First-principles data

According to r2SCAN meta-GGA, an interstitial Cl atom in IrAl (Pm-3m) (under 1 bar each of HCl and H2, if no compound forms) (remark: not checked against measurements; the real crystal is probably full of vacancies, unlike this ideal one; the small cell strains the interstitial, raising its energy) has a log10 of the solubility in Cl atoms per host atom (100 °C) of -133.5, a log10 of the solubility in Cl atoms per host atom (400 °C) of -76.2 and a log10 of the solubility in Cl atoms per host atom (800 °C) of -49.5.
At the r2SCAN meta-GGA level, an interstitial Cl atom in Mo3Al (Pm-3n) (under 1 bar each of HCl and H2, if no compound forms) (remark: not checked against measurements) shows a log10 of the solubility in Cl atoms per host atom (100 °C) of -105.3, a log10 of the solubility in Cl atoms per host atom (400 °C) of -60.8 and a log10 of the solubility in Cl atoms per host atom (800 °C) of -40.0.
At the PBEsol on rescaled RPBE geometries level, an interstitial Cl atom in Ni (Fm-3m) (ferromagnetic, under 1 bar of Cl2, if no compound forms) (remark: not checked against measurements) shows a log10 of the solubility in Cl atoms per host atom (100 °C) of -64.0, a log10 of the solubility in Cl atoms per host atom (400 °C) of -37.7 and a log10 of the solubility in Cl atoms per host atom (800 °C) of -25.4.
At the r2SCAN+rVV10 on rescaled r2SCAN geometries level, the bound vacancy–chlorine pair in Cu (Fm-3m) (vacancies in equilibrium, under 1 bar of Cl2, if no compound forms) (remark: not checked against measurements) shows a log10 of the solubility in Cl atoms per host atom (100 °C) of -25.0, a log10 of the solubility in Cl atoms per host atom (400 °C) of -15.3 and a log10 of the solubility in Cl atoms per host atom (800 °C) of -10.8.